First-principles data

At the r2SCAN level, calcium iron boride (CaFeB14) (Imma, no. 74) shows a magnetic moment per atom of 0.0 μ_B/atom.

According to r2SCAN, the Ni-Pt compound Ni3Pt2 (R-3m, no. 166) has a magnetic moment per atom of 0.6 μ_B/atom.

According to r2SCAN, the Co-Pd-Zn compound CoPdZn6 (P4/mmm, no. 123) has a magnetic moment per atom of 0.0 μ_B/atom.

According to r2SCAN+rVV10, C18H14Cl2CoN4 (Pc, no. 7) has a magnetic moment per atom of 0.1 μ_B/atom.

At the r2SCAN level, Sc6PdGa3 (P21/m) shows a magnetic moment per atom of 0.2 μ_B/atom.

According to r2SCAN+rVV10, thallium calcium uranium sulfide (Tl3Ca2US6) (C2/m, no. 12) has a magnetic moment per atom of 0.0 μ_B/atom.

According to r2SCAN+rVV10, Rb4RhSbBr12 (P4/mmm, no. 123) has a magnetic moment per atom of 0.0 μ_B/atom.

At the r2SCAN+U level, Na2Cu(SO4)2·6H2O (P21/c) shows a magnetic moment per atom of 0.0 μ_B/atom.